Simulation summary

When Ca2BrF3 (Pn-3m, #224) is calculated with HSE06 (remark: doubtful: it includes the strain energy of another functional's geometry), the ΔE_mix vs. Fm-3m CaF2 and Fm-3m CaBr2 is 373.3 meV atom⁻¹.

When Ca2Br3F (Pn-3m) is calculated with PET-MAD-S 1.6 (machine-learned potential) (remark: doubtful: the cell and its end members may not have kept one structure), the ΔE_mix vs. Fm-3m CaF2 and Fm-3m CaBr2 is 231.8 meV atom⁻¹.